Calculated properties

[r2SCAN] Ni4PdPt in P4/mmm: net moment = 0.6 μB per atom
[r2SCAN+U] rubidium trichloromanganate in P63/mmc: volume = 27 Å³ per atom
[r2SCAN+U] FeAuF4 in Pmna: largest atomic moment = 4.07 μB, magnetisation = 0.00 T, lead of parallel spins over the best other order = -81 meV per magnetic atom
[PBE] dinickel boride in I4/mcm: density = 8.07 g/cm³, energy above competing phases = -11 meV/atom, cohesive energy = 5.55 eV/atom, states at Fermi level = 0.63 per eV per atom [lab value: density = 8.05 g/cm³ (tetragonal, theoretical density)]
[r2SCAN] Lu2Mg17 in R-3m: density = 2.83 g/cm³, energy above competing phases = 43 meV/atom, cohesive energy = 1.96 eV/atom, states at Fermi level = 0.38 per eV per atom
[r2SCAN+rVV10] AgHgOI in P21/c: net moment = 0.0 μB per atom
[HSEsol] K6S5 in P31m: volume = 31 Å³ per atom
[an optimally tuned hybrid (PBE-based)] potassium lithium molybdate in P63: tuned share of exact exchange at short range = 29.5 %, spread of the Wannier function that it's tuned on = 3.03 Å²
[r2SCAN+U+rVV10 fit to orders, mean field] bismuth manganese oxynitrate in P312: mean-field Néel temperature by the fit to orders = 19 K
[r2SCAN] TaBe2B2 in I4/mmm: density = 8.53 g/cm³, cohesive energy = 6.01 eV/atom, states at Fermi level = 0.27 per eV per atom
[PBEsol+DMFT at 600 K, paramagnetic] Sr2NiIrO6 in I4/m, double counting: following, kelvin: 600: paramagnet's largest lasting local moment along one axis by DMFT = 1.8 μB, largest instantaneous local moment along one axis by DMFT = 1.83 μB
[r2SCAN] lithium aluminum ditelluride in P41212: volume = 31 Å³ per atom